SnZr2B in P63/mmc was studied in r2SCAN meta-GGA, where its formation energy per atom equals -0.67 eV atom⁻¹.